{"formula": "LaAu4", "sg": "#139", "xc": "hybrid DFT (HSE06)", "calculated Eg [eV]": 0.0}
{"formula": "La2CuGeAl6", "sg": "P4mm", "xc": "PET-OMat-S (machine-learned potential)", "minimum optical phonon frequency ω_min at the Γ point (imaginary modes negative) [cm⁻¹]": 64.73}
{"formula": "ZrV5C6", "sg": "#123", "xc": "DFT (r2SCAN)", "calculated Eg [eV]": 0.0}
{"formula": "KNa2LaI6", "sg": "#146", "case": "+1.5% biaxial strain in (0001), no Poisson relaxation", "xc": "DFT (r2SCAN)", "minimum optical phonon frequency ω_min at the Γ point (imaginary modes negative) [cm⁻¹]": 31.55, "mean electronic dielectric constant ε∞": 3.165, "n_avg (long-wavelength limit, mean over directions)": 1.779, "optical birefringence (extraordinary minus ordinary)": -0.001}
{"formula": "MgWPd6", "sg": "P4/mmm", "xc": "SG4", "cell volume per atom [Å^3/atom]": 15}
{"formula": "Al6GaP4As3", "sg": "#160", "xc": "SevenNet-l3i5 (machine-learned potential)", "remark": "without LO-TO splitting", "highest Γ-point phonon frequency [cm⁻¹]": 420}
{"formula": "Cd8S6SeTe", "sg": "#160", "case": "under uniaxial strain of +2% in the [0001] direction, other dimensions fixed", "xc": "DFT (PBEsol)", "remark": "without LO-TO splitting", "highest Γ-point phonon frequency [cm⁻¹]": 282}
{"formula": "Rb3KH4", "sg": "#65", "xc": "DFT (PBEsol)", "ε(0)": 9}
{"formula": "MgSc2HfO6", "sg": "#148", "xc": "DFT (r2SCAN)", "ΔEf [eV atom⁻¹]": -3.6}
{"formula": "Rb3Sc2AlSb3H3", "sg": "#146", "xc": "r²SCAN+SOC", "calculated lowest direct band-gap energy E_dir [eV]": 1.756}
{"formula": "MgPtCuIn", "sg": "F-43m", "xc": "PBEsol+SOC", "mean density of states in a window of roughly ±0.2 eV centred on EF [states/eV per atom]": 0.297, "mean Fermi speed [10⁵ m/s]": 10.73, "GH [GPa]": 29.11, "E_VRH [GPa]": 80.97, "c11 [GPa]": 131.0, "c12 [GPa]": 119.8}
{"formula": "AgMnO2", "sg": "C2/m", "case": "+2% biaxial strain in the (100) plane", "xc": "DFT (PBEsol)", "remark": "not the ground state; without LO-TO splitting", "highest Γ-point phonon frequency [cm⁻¹]": 557}